| crystal | method | remark | harmonic ΔG_ads at 200 °C, 10 Pa [eV] | harmonic ΔG_ads at 300 °C, 10 Pa [eV] | harmonic ΔG_ads at 400 °C, 10 Pa [eV] |
|---|---|---|---|---|---|
| MoH2Cp2 adsorbed on Mo(110) | r2SCAN+rVV10//rev-vdW-DF2 | the same calculation in rev-vdW-DF2 missed its lab check on binding energies; some starts fell apart, so it may be short-lived | -1.98 | -1.69 | -1.40 |